## CsRbSr2Cl6 [Cmmm]
PBEsol+D3(BJ) results
incompressibility: 27 GPa

## TaNbWVS8 [Pmm2]
r2SCAN+D3(BJ) results
remark: doubtful
net magnetization: 0.2 Bohr magnetons per atom

## ZrVRh6 [P4/mmm]
DFT (r2SCAN) results
cell parameter a: 3.850 Å
lattice parameter c: 7.723 Å

## Be2ZnCdSTe3 [C2]
DFT (PBEsol) results
E_f: -0.4 eV per atom

## NaBaHgBi [F-43m]
DFT (PBEsol) results
lowest Γ-point phonon frequency excluding acoustic modes (imaginary reported as negative): 44.30 cm^-1

## ScRuIn [P-62m], (10-10) surface, 10.9 Å film
PET-MAD-S 1.6 (machine-learned potential) results
E_surf: 1.5 J/m^2

## Rb2PdPtO4 [Pm], neutral Pt monovacancy, simulation box of 32 atoms
DFT (r2SCAN) results
average outward displacement of the defect's nearest neighbors: 0.358 Å
largest displacement magnitude among host-lattice atoms: 0.389 Å

## Cs2AsTe3 [P2_1/c], neutral As monovacancy, 24 atoms per supercell, pure elements as reference
PBEsol+D3(BJ) results
remark: doubtful: it includes the strain energy of another functional's geometry
E_f: 0.6 eV